| Compound | Space group | System | Theory | Remark | Result |
|---|---|---|---|---|---|
| geikielite (MgTiO3) | R-3 | N substituting for O, 16.7% N | PBE | - | net spin magnetic moment per cell 1 μB; max. atomic spin moment m_s 0.872 μB |
| SnTiS3Se | P3m1, No. 156 | Br_Se center, 1 in every 4 substituted | r2SCAN | doubtful: the moment doesn't fit the electron count, so bands are partly filled on this k-mesh | net spin magnetic moment per cell 0.863 μB; max. atomic spin moment m_s 0.261 μB |
| sodium peroxide | P-62m, No. 189 | neutral V_Na center (site 2 of 2), periodic cell with 36 atoms | RPBE | - | net spin magnetic moment per cell 0.984 μB; max. atomic spin moment m_s 0.130 μB |
| SnGeO4 | Pmn21 | neutral Sn vacancy, 24-atom cell | PBEsol | - | net spin magnetic moment per cell 4 μB; max. atomic spin moment m_s 0.407 μB |
| MnCr2O4 | I41md | neutral Cr vacancy, 28-atom cell | LDA | doubtful: the moment doesn't fit the electron count, so bands are partly filled on this k-mesh | net spin magnetic moment per cell 1.479 μB; max. atomic spin moment m_s 4.175 μB |
| Si3Sn | P-4m2 | As substituting for Si (next to 4 Si), under +1.6% of biaxial strain in the (001) plane, 1 in 24 | WC | doubtful | net spin magnetic moment per cell 0.000 μB; max. atomic spin moment m_s 0.000 μB |
| AlGa2P2As | P3m1, No. 156 | Si_As center, 1 in every 4 substituted | r2SCAN | doubtful: the moment doesn't fit the electron count, so bands are partly filled on this k-mesh | net spin magnetic moment per cell 0.556 μB; max. atomic spin moment m_s 0.086 μB |
| BiSnSbTe4 | - | In_Sn center in a sheet, 1 in every 4 substituted | revPBE | doubtful | net spin magnetic moment per cell 0.074 μB; max. atomic spin moment m_s 0.017 μB |
| cristobalite-like boron phosphate | - | neutral V_P center, periodic cell with 48 atoms | PBE+D3(BJ) | - | net spin magnetic moment per cell 5 μB; max. atomic spin moment m_s 0.944 μB |
| SiGe5N8 | Pm | neutral N vacancy (site 1 of 8), 28-atom cell | PBEsol | doubtful: the moment doesn't fit the electron count, so bands are partly filled on this k-mesh | net spin magnetic moment per cell 0.889 μB; max. atomic spin moment m_s 0.157 μB |
| PtSSe | P3m1, No. 156 | neutral F_i center, periodic cell with 24 atoms | PBE+D3(BJ) | doubtful | net spin magnetic moment per cell 0.248 μB; max. atomic spin moment m_s 0.013 μB |
| BiSbSeTe2 | Cm, No. 8 | As_Se center (3-fold site), 1 in every 6 substituted | PBEsol+D3(BJ) | doubtful | net spin magnetic moment per cell 0.001 μB; max. atomic spin moment m_s 0.000 μB |
| CdNa6Cl8 | Fm-3m, No. 225 | neutral V_Na center, periodic cell with 30 atoms | vdW-DF | doubtful | net spin magnetic moment per cell 1 μB |
| Al3AgLi2O6 | C2/m, No. 12 | neutral Li_Al center (site 1 of 2), periodic cell with 36 atoms | PBE | doubtful | net spin magnetic moment per cell 2 μB |
| TiZrBa2O6 | Fm-3m, No. 225 | neutral V_Zr center, periodic cell with 40 atoms | PBE | doubtful: the moment doesn't fit the electron count, so bands are partly filled on this k-mesh | net spin magnetic moment per cell 3.333 μB; max. atomic spin moment m_s 0.422 μB |
| GaSc2N3 | Immm, No. 71 | C_N center (site 1 of 2), 1 in every 15 substituted | mBJ | - | net spin magnetic moment per cell 1 μB; max. atomic spin moment m_s 0.318 μB |
| hafnium titanate | Pmc21, No. 26 | neutral Hf_i center, periodic cell with 24 atoms | LDA | - | net spin magnetic moment per cell 0.001 μB; max. atomic spin moment m_s 0.117 μB |
| rhodochrosite (MnCO3) | R-3c | Ga substituting for Mn, 1 in 8 | LDA | - | net spin magnetic moment per cell 4 μB; max. atomic spin moment m_s 4.750 μB |
| GeBiSb3Te7 | P3m1, No. 156 | neutral V_Sb center (site 2 of 3), periodic cell with 36 atoms | vdW-DF-cx | doubtful | net spin magnetic moment per cell 0.002 μB; max. atomic spin moment m_s 0.000 μB |
| AlBa3As3 | Cmce, No. 64 | neutral V_As center (next to 2 Al), periodic cell with 28 atoms | HSE03 | doubtful | net spin magnetic moment per cell 0.445 μB; max. atomic spin moment m_s 0.015 μB |
| Zn5CdS3Te3 | P3m1, No. 156 | P_Te center (next to 1 Cd and 3 Zn), 1 in every 9 substituted | LDA | doubtful | net spin magnetic moment per cell 0.175 μB; max. atomic spin moment m_s 0.024 μB |
| PbFCl-type CaFBr | P4/nmm, No. 129 | neutral V_Br center, periodic cell with 24 atoms | LDA | - | net spin magnetic moment per cell 0.995 μB; max. atomic spin moment m_s 0.071 μB |
| Cd5Se2Te3 | Cm, No. 8 | Sb_Te center (site 1 of 3), 1 in every 9 substituted | LDA | doubtful: the moment doesn't fit the electron count, so bands are partly filled on this k-mesh | net spin magnetic moment per cell 0.546 μB; max. atomic spin moment m_s 0.204 μB |
| CrKP2S7 | C2, No. 5 | neutral S_i center, periodic cell with 33 atoms | r2SCAN+rVV10 | - | net spin magnetic moment per cell 9 μB; max. atomic spin moment m_s 2.706 μB |
| w-aluminum nitride | - | C_N center, dopant: C, 4.17% | PBEsol | - | net spin magnetic moment per cell 1 μB; max. atomic spin moment m_s 0.324 μB |
| MoWO6 | P4mm, No. 99 | substitutional vanadium impurity at the W site, 1 in every 4 substituted | PBE+U | doubtful | net spin magnetic moment per cell 0.043 μB; max. atomic spin moment m_s 0.004 μB |
| AlNi2Ti2Sb | R3m, No. 160 | neutral V_Al center, periodic cell with 24 atoms | LDA | doubtful | net spin magnetic moment per cell 0.000 μB; max. atomic spin moment m_s 0.000 μB |
| AlGa5As6 | R3, No. 146 | neutral V_Al center, periodic cell with 48 atoms | PBE | doubtful | net spin magnetic moment per cell 0.469 μB; max. atomic spin moment m_s 0.042 μB |
| double perovskite NbScBa2O6 | - | Ti_Nb center, dopant: Ti, 25% | RPBE | doubtful: the k-mesh, or the interpolation on it, may be too coarse | net spin magnetic moment per cell 0.019 μB; max. atomic spin moment m_s 0.002 μB |
| aluminum trifluoride | Pm-3m, No. 221 | neutral H_i center, periodic cell with 32 atoms | r2SCAN+D3(BJ) | - | net spin magnetic moment per cell 1 μB; max. atomic spin moment m_s 0.272 μB |
| W2SSe3 | P3m1, No. 156 | neutral V_W center (next to 6 Se), periodic cell with 24 atoms | rVV10 | doubtful: the moment doesn't fit the electron count, so bands are partly filled on this k-mesh | net spin magnetic moment per cell 0.724 μB; max. atomic spin moment m_s 0.070 μB |
| Ba2HfZrO6 | P4/mmm | neutral F interstitial, 30-atom cell | PBEsol | - | net spin magnetic moment per cell 1 μB; max. atomic spin moment m_s 0.491 μB |